Computed values

We ran PBEsol on SrTaP2O8 [C2/m] (-1% biaxial strain in the (001) plane) and found that its maximum distance from P to its first-shell neighbors is 1.562 Å and its εzz (z normal to the (001) plane) is 1.120 %.
We ran r²SCAN on Ga3AlPN3 [Pm] ([100] axis strained uniaxially by -1.6%) and found that its maximum distance from P to its first-shell neighbors is 2.261 Å and its strain averaged over the two transverse directions is 0.336 %.
We ran r²SCAN on Ga2BN2P [Imm2] and found that its maximum distance from P to its first-shell neighbors is 1.988 Å.
We ran r²SCAN on MnP-type WP [Pnma] (-1% biaxial strain in the (010) plane) and found that its maximum distance from P to its first-shell neighbors is 2.787 Å and its εzz (z normal to the (010) plane) is 0.882 %.
We ran r²SCAN on ordered In0.5Al0.5P0.5Sb0.5 [Pmm2] (biaxially strained by -3% in the (001) plane) and found that its maximum distance from P to its first-shell neighbors is 2.566 Å and its εzz (z normal to the (001) plane) is 2.981 %.
We ran HSE06 on GaAlB2P4 [Amm2] (-2% biaxial strain in the (001) plane) and found that its maximum distance from P to its first-shell neighbors is 2.298 Å and its εzz (z normal to the (001) plane) is 1.172 %.
When KRbMg3GeP4 [P2] ([001] axis strained uniaxially by +1.2%) is calculated with HSE06, the maximum distance from P to its first-shell neighbors is 2.673 Å and the strain averaged over the two transverse directions is -0.304 %.
We ran r²SCAN on Rb2PdAsP [P21/m] (biaxially strained by -1.2% in the (001) plane) and found that its maximum distance from P to its first-shell neighbors is 2.404 Å and its εzz (z normal to the (001) plane) is 1.418 %.
When ordered Al0.75Ga0.25P0.5As0.5 [Amm2] is calculated with r²SCAN, the maximum distance from P to its first-shell neighbors is 2.390 Å.
We ran r²SCAN on B3NP2 [Imm2] ([001] axis strained uniaxially by +3.6%) and found that its maximum distance from P to its first-shell neighbors is 1.979 Å and its strain averaged over the two transverse directions is -0.587 %.
When SrCa5P3At3 [Cm] (under an applied pressure of 1.5 GPa) is calculated with r²SCAN, the maximum distance from P to its first-shell neighbors is 2.973 Å and the relative volume variation is -3.983 %.
We ran r²SCAN on WP2 [C2/m] (biaxially strained by -1.5% in the (100) plane) and found that its maximum distance from P to its first-shell neighbors is 2.740 Å and its εzz (z normal to the (100) plane) is 0.893 %.
We ran HSE06 on ordered In0.6Al0.4P0.6As0.4 [Imm2] (biaxially strained by +1% in the (001) plane) and found that its maximum distance from P to its first-shell neighbors is 2.560 Å and its εzz (z normal to the (001) plane) is -1.061 %.